[r2SCAN+rVV10] ScRh5 (Cmmm): formation energy per atom = -0.39 eV/atom